Computed values

crystal, symmetry, case, method, remark, result
Cs2MnCl4, C2/m, "Au substituting for Mn, 1 in 4", DD-RSH-CAM, -, theoretical widest band gap in the vicinity of the Fermi level 3.254 eV; total magnetic moment per cell 4 μB; largest single-site spin moment (m_max) 4.668 μB
TlFeBr₃, #62, -, TM, doubtful: it includes the strain energy of another functional's geometry, E_f -0.8 eV/atom